| Formula | Space group | Case | Method | Remark | Result |
|---|---|---|---|---|---|
| the reaction SiH2I2* → SiHI2* + H* on Ru/Si-terminated CsCl-type RuSi(110) precovered with 6.2 CO per nm² | - | 0.97 nm² cell | optB88-vdW//rev-vdW-DF2 | the same calculation in rev-vdW-DF2 missed its lab check on clean surfaces' barriers | reverse activation barrier from the separately adsorbed products 1.06 eV; energy of the transition state relative to the gas-phase reactant -0.43 eV |
| near-interface V_Ga at HfO2/GaN(0001) | - | depth 6.1 Å in GaN, interface 1, Ga-polar (0001) surface of GaN facing HfO2, 4 N first neighbours, Fermi level at GaN VBM, relative to α-Ga | HSE06 | one site in one model; the defect moves or rebonds away from this site; a hybrid's energy for a metal is a doubtful reference; not checked against measurements | formation energy (charge +3) 4.58 eV; formation energy (charge +2) 5.81 eV |
| t-ZrO2:Ca (P42/nmc) with 6.25% Ca on the cation sublattice and 3.12% charge-compensating V_O on the O sublattice | - | epitaxial constraint: polar phase (001), biaxial strain 0%, orientation of lowest energy for this phase, 1 SQS, Zr30Ca2O62 | r2SCAN+rVV10 | the tetragonal cell is distorted, and is tetragonal only on average | mean Bader charge of Ca 1.60 e; mean Bader charge of Zr 2.69 e; mean Bader charge of O -1.35 e |
| the gas-phase dissociative electron attachment e⁻ + ZrCl3(hfac) → ZrCl3 + hfac⁻ | - | hfac: hexafluoroacetylacetonato | B2GP-PLYP-D3(BJ)//ωB97X-D3(BJ) | not checked against measurements | thermochemical threshold energy at 0 K 1.20 eV |
| aqueous cleavage of the Si-H bond of Si(OSiH3)(SiH3)2-H (a cluster model of silicon's native oxide) by HF with H3O⁺ | - | microsolvated by 3 additional H2O, c(preassociated etchant) = 1 mol/L, associative path | ωB97M-V/SMD//B3LYP-D4 | this method missed its lab check | electronic energy of the reactant complex relative to the separated reactants -30.2 kJ/mol; electronic energy of the first transition state relative to the separated reactants (Si-F forms and 2 H transfers) -1.4 kJ/mol; electronic energy of the first intermediate relative to the separated reactants (adduct) -22.7 kJ/mol; electronic energy of the second transition state relative to the separated reactants (H transfer) -1.1 kJ/mol; electronic energy of the second intermediate relative to the separated reactants (adduct) -7.8 kJ/mol; electronic energy of the third transition state relative to the separated reactants (Si-H breaks and H transfer) 17.7 kJ/mol |
| amorphous In-Ga oxide (In:Ga = 1:1) | - | In atom (bonded to 5 O at 2.04 to 2.26 Å) (the higher in coupling of 2 such), defect-free, quenched sample 6 | r2SCAN with semicore states | such values missed their lab check, which had only other elements; a learned potential made the glass; the sign means little, as η is near 1 | quadrupole coupling C_Q of ¹¹⁵In 245 MHz |
| reaction Co(Me-amd)2* → Co(CH3NC(CH3)NCH2)(Me-amd)* + H* on Co/Si-terminated CoSi2(110) | - | Me-amd: N,N'-dimethylacetamidinate | rev-vdW-DF2 | this method missed its lab check | activation barrier from the adsorbed reactant 0.98 eV; energy of the transition state relative to the gas-phase reactant -2.53 eV |
| amorphous Ta2O5 with 4.7 OH groups/nm² | - | N atom (in C6H17HfN2O; bonded to 2 C and Hf; one of 2 alike) of the adsorbed product of the step O-Hf(NEtMe)3* + H2O → O-Hf(NEtMe)2(OH)* + HNEtMe (earlier: Hf(NEtMe)4 binds at O-H and loses NEtMe as HNEtMe), adsorbed at a surface density of 0.79 × 10¹⁴ per cm² | HSE06 ΔSCF on r2SCAN+rVV10 geometries | its lab check passed, but had no case like this; one small patch, and a learned potential made the glass; the surface is metastable, as it has a lower form; the product may have lower forms | core-level N 1s binding energy (from the vacuum level of the adsorbate-free surface, calibrated to one measured line) 402.13 eV |
| silicon–oxygen bond rupture by OH⁻ together with N(CH3)4⁺ in water for the Si(CH3)2(OH)–OSiH3 cluster representing a low-k organosilicate | - | microsolvated by 3 additional H2O, c(preassociated etchant) = 1 mol/L, associative path | ωB97M-V/C-PCM//B3LYP-D4 | this method missed its lab check | Gibbs energy barrier at 25 °C (largest rise from the reactants or any minimum reached first) 58.3 kJ/mol; log10 of the Eyring rate per bond in s⁻¹ (25 °C, 1 mol/L of preassociated etchant) 2.6 |
| W | Pm-3n | dissolved Ni | PBEsol on r2SCAN geometries | the same calculation in r2SCAN missed its lab check on differences between solutes | equilibrium activation energy of diffusion by vacancies, from its most stable site 6.51 eV |
| gas-phase formation of Al(PH2)F2 and HF from AlF3 and PH3 by protonolysis | - | - | transition-state theory with Eckart tunneling on ωB97M-V//ωB97X-D3(BJ) | this method missed its lab check on rates | log10 of the reaction probability per collision (100 °C, high-pressure limit) -17.2; log10 of the reaction probability per collision (200 °C, high-pressure limit) -14.3; log10 of the reaction probability per collision (300 °C, high-pressure limit) -12.4; log10 of the reaction probability per collision (400 °C, high-pressure limit) -11.0 |
| Ga3AlP4 | P-43m | interstitial Cr, an ordered alloy | r2SCAN with HSE06 band edges | a lower state may be missing; a charge may not be stable | highest stable charge 2 e |
| reaction TaCl5* → TaCl4* + Cl* on Si-terminated TaSi2(10-12) precovered with 7.9 Cl per nm² | - | supercell area of 1.53 nm² | harmonic transition-state theory on r2SCAN+rVV10//rev-vdW-DF2 | the same calculation in rev-vdW-DF2 missed its lab check on clean surfaces' barriers; the layer has a lower arrangement that the search missed; the saddle has no imaginary mode on a rigid slab; the surface itself rearranges; counts from the reactant's rearranged layer; the top may be too high, as its layer is in a higher form than the reactant's; may include a further rebuilding of the surface; may be too fast, as any rise to the separated fragments isn't counted | log10 of the reaction probability per collision from the gas (300 °C, if the layer doesn't block it) -18.4 |
| a 6-atom W cluster on bare monoclinic WO3(001) | - | lowest form found, unreacted with the surface | HSE06+D3(BJ)//r2SCAN+rVV10 | the same calculation in r2SCAN+rVV10 missed its lab check; includes a change of depth between the clusters; rests on an intact structure that is metastable against reacting with the surface | energy to split into adsorbed clusters of 4 and 2 atoms 1.73 eV |
| hydroxylated wurtzite ZnO(0001) surface at a bridging OH coverage of 5.6 nm⁻² | - | band of the symmetric Mo-O stretch of O bonded to Mo and Zn (one mode per cell) at the reacting site after the step O-H* + MoO2Cl2 → O-MoO2Cl* + HCl, 1.1 nm² surface cell | r2SCAN+rVV10 | not checked against measurements; the slab has an unscreened polarization field; the product may have lower forms | infrared intensity (per cell, field normal to the surface) 49 km/mol |
| amorphous InZnO_x (In/Zn = 5/1) | - | In atom (bonded to 5 O; 2.92 Å from the defect) at an O vacancy holding two H (charge 0; as two H on metals; the missing O was bonded to 3 In; nearest metals In at 1.8 Å, In at 2.2 Å, In at 2.3 Å, In at 3.1 Å and In at 3.3 Å) | HSE06 on r2SCAN geometries | such values missed their lab check, which had only other elements; a learned potential made the glass; includes a lasting rearrangement of the glass | quadrupole coupling C_Q of ¹¹⁵In -266 MHz |